We ran r2SCAN+rVV10 on Mo3WO8 (space group P-6m2) and found that its hole effective mass mh* harmonically averaged over directions is 0.581 m_e. We ran r2SCAN+D3(BJ) on RbBSe3 (space group P2_1/c) (+1.6% biaxial strain in the (100) plane) and found that its hole effective mass mh* harmonically averaged over directions is 1.336 m_e.